Computed values

Q: What does r2SCANh give for LiFeS₂ in R3m?
A: The calculated band-gap energy is 1.75 eV.

Task: estimate the r2SCAN result for Ni4Pt3 in R-3m.
Answer: volume per atom 13.0 Å3/atom

Q: What does r2SCAN give for MnCo₂Ir in P4/mmm?
A: The density is 12.20 g/cm3, the energy relative to competing phases is 79 meV atom⁻¹, the atomisation energy per atom is 5.11 eV atom⁻¹ and the density of states at the Fermi level is 0.85 per eV per atom.

Q: What does HSE06 give for CdI2-type SiS2 in P-3m1?
A: The calculated Eg (direct) is 2.85 eV.

Task: estimate the r2SCAN result for V₂SiO₄ in Fddd.
Answer: bulk modulus B0 148 GPa

Q: What does r2SCAN+rVV10 give for ScSb₃S₆ in P2₁/m?
A: The density is 4.10 g/cm3, the energy relative to competing phases is 33 meV atom⁻¹ and the atomisation energy per atom is 3.87 eV atom⁻¹.

Q: What does r2SCAN give for the (011̄2) surface plane of NaCrTe₂ in P3̄m1?
A: The surface energy per unit area is 0.40 J m⁻².

Q: What does r2SCAN+rVV10 give for InF₂ in P2/m (without spin polarization)?
A: The density is 5.37 g/cm3 and the atomisation energy per atom is 3.98 eV atom⁻¹.
As measured, InF2 (phase not stated) has a density of 6.1 g/cm³.